Computed values

At the DFT-r2SCAN level, the (1 0 0) facet of Sc-Zr-Al compound ScZr₂Al (space group I4/mmm) shows an E_surf of 1.54 J/m^2.
According to DFT-r2SCAN, the (10-11) facet of nickel gallium germanide Ni₃Ga₃Ge₂ (space group R3m) (ISPIN = 1) has an E_surf of 1.19 J/m^2.
According to DFT-r2SCAN, the (0 2 1) facet of barium iridium oxide BaIrO₃ (space group C2/c) has an E_surf of 0.88 J/m^2.
At the DFT-r2SCAN level, a Ta₈C₆N₃(2-1-13) slab (space group P-31m) shows an E_surf of 1.71 J/m^2.
At the DFT-r2SCAN level, the (0 1 0) facet of lanthanum copper niobium oxide La₂CuNbO₆ (space group P2₁/c) shows an E_surf of 0.73 J/m^2.
At the DFT-r2SCAN level, the (001) surface of Rb2Nb5O8 (space group P4/mmm) shows an E_surf of 0.45 J/m^2.
According to DFT-r2SCAN, the (010) surface of MgBeS2 (space group Pna21) has an E_surf of 0.56 J/m^2.
At the r2SCAN+U level, the (3 0 1) facet of copper magnesium oxide CuMg₄O₅ (space group P2₁/m) shows an E_surf of 1.17 J/m^2.
According to DFT-r2SCAN, the (12-30) surface of Mg38TeSe31S6 (space group P-6) has an E_surf of 0.72 J/m^2.
At the DFT-r2SCAN level, the (1 1 0) facet of Ba-Au-Ga compound BaAu₃Ga₄ (space group P4/mmm) shows an E_surf of 0.78 J/m^2.
According to DFT-r2SCAN, the (0 1 0) facet of sodium titanium oxide Na₂TiO₃ (space group Cc) has an E_surf of 0.73 J/m^2.
At the DFT-r2SCAN level, the (10-11) surface of BeB4ON4 (space group R3m) (remark: may be polar) shows an E_surf of 2.55 J/m^2.
At the r2SCAN+rVV10 level, the (0 0 1) facet of Ta-W-Re-Al compound Ta₂W₃Re₂Al₂ (space group I4/mmm) shows an E_surf of 2.02 J/m^2.
At the DFT-r2SCAN level, the (012) surface of W3MoN6 (space group P21) shows an E_surf of 2.21 J/m^2.
According to DFT-r2SCAN, a β-PdBi(2 2 1) slab has an E_surf of 0.64 J/m^2.
According to DFT-r2SCAN, the (0 1 2) facet of copper vanadium selenide Cu₃VSe₄ (space group Fmm2) (remark: may be polar) has an E_surf of 0.47 J/m^2.
At the DFT-r2SCAN level, the (1 1 1) facet of cadmium titanium oxide Cd₆TiO₈ (space group Fm-3m) (remark: may be polar) shows an E_surf of 1.32 J/m^2.
According to DFT-r2SCAN, a Sr₃ZrGe₂O₉(01-12) slab (space group P-3m1) has an E_surf of 1.12 J/m^2.
According to DFT-r2SCAN, the (1 0 -1) facet of lithium calcium molybdenum selenide Li₂CaMo₆Se₈ (space group P1) has an E_surf of 0.50 J/m^2.
At the r2SCAN+rVV10 level, the (110) surface of GeP2N4 (space group Pna21) (remark: may be polar) shows an E_surf of 1.36 J/m^2.
At the r2SCAN+rVV10 level, the (2 1 0) facet of barium bismuth arsenide Ba₄Bi₅As₂ (space group P2/m) (remark: perhaps lowered by a distortion) shows an E_surf of 0.52 J/m^2.
According to r2SCAN+D4, an AlZrTe₃Cl(0001) slab (space group P-3m1) has an E_surf of 0.06 J/m^2.
According to DFT-r2SCAN, an alpha-Mg₂V₂O₇(0 1 0) slab (space group P2₁/c) has an E_surf of 0.62 J/m^2.
According to r2SCAN+rVV10, the (0 1 3) facet of cesium rubidium platinum telluride Cs₅RbPtTe₂ (space group Pnma) has an E_surf of 0.32 J/m^2.
At the r2SCAN+rVV10 level, a cubic inverse perovskite Ca₃SiO(1 1 0) slab shows an E_surf of 0.99 J/m^2.
According to r2SCAN+rVV10, a BeGeSb₂(1 1 0) slab (space group I-42d) has an E_surf of 0.90 J/m^2.
At the r2SCAN+rVV10 level, the (01-15) facet of lithium molybdenum telluride Li₂MoTe₂ (space group R-3c) (remark: perhaps lowered by a distortion) shows an E_surf of 0.39 J/m^2.
At the DFT-r2SCAN level, the (1 0 2) facet of Ti-Fe-Co compound TiFeCo₂ (space group P4/mmm) shows an E_surf of 2.49 J/m^2.
At the r2SCAN+rVV10 level, the (001) surface of Cd4Te3S (space group Pmm2) shows an E_surf of 0.49 J/m^2.
According to DFT-r2SCAN, the (1 -1 1) facet of calcium hafnium oxide CaHf₄O₉ (space group P-1) has an E_surf of 1.07 J/m^2.
At the r2SCAN+rVV10 level, a RuTeSe(2 1 0) slab (space group P2₁3) shows an E_surf of 1.50 J/m^2.
At the DFT-r2SCAN level, the (0 0 1) facet of bismuth oxide Bi₂O₅ (space group C2/c) shows an E_surf of 0.55 J/m^2.